First-principles data

With r²SCAN+rVV10 with HSE06 band edges, we obtain for tetragonal barium orthostannate (001) with an orthorhombic barium indate (100) overlayer a ΔE_v (Ba2In2O5 relative to Ba2SnO4) of 2.26 eV and a ΔE_c (Ba2In2O5 relative to Ba2SnO4) of 0.0164 eV.
With r²SCAN+rVV10 with HSE06 band edges, we obtain for cubic gallium phosphide (111)B with a hexagonal CaIn2P2(0001) overlayer a ΔE_v (CaIn2P2 relative to GaP) of 0.971 eV and a ΔE_c (CaIn2P2 relative to GaP) of -0.100 eV.
With r²SCAN+rVV10 with HSE06 band edges, we obtain for cubic zinc telluride (110) with a tetragonal Ti5Se4(100) overlayer (remark: this method failed a lab check: a barrier's change between two metals on one substrate) an electron injection barrier of 1.04 eV and a hole injection barrier of 0.995 eV.
With r²SCAN+rVV10, we obtain for cubic ZrMo2(111) on top of cubic zirconia(111) a minimum atom–atom distance between film and substrate of 2.15 Å and an interface dipole potential of -0.277 eV.
Calculations on cubic dysprosium dihydride (111) on top of cubic titanium carbide (100) with r²SCAN+rVV10 yield a work of separation per unit area of 2.14 J/m², a minimum atom–atom distance between film and substrate of 1.97 Å and a contact potential difference Φ(DyH2) − Φ(TiC) of -1.60 eV.
Calculations on rhombohedral magnesium cyanamide (01-12) with a cubic rubidium chloride (100) overlayer with r²SCAN+rVV10 with HSE06 band edges yield a ΔE_v (RbCl relative to MgCN2) of -1.76 eV and a ΔE_c (RbCl relative to MgCN2) of -0.490 eV.
Calculations on a vertical Sb2Te2Se/PtTeS heterostructure of monolayers with HSE06 with r²SCAN's spin-orbit shift (remark: unreliable, as it has next to no gap) yield a theoretical band gap E_g of PtTeS of 1.23 eV and a theoretical band gap E_g of Sb2Te2Se of 0.762 eV.
With r2SCAN meta-GGA, we obtain for thulium on an indium phosphide (001) substrate an energy per unit interface area of -3.29 J/m².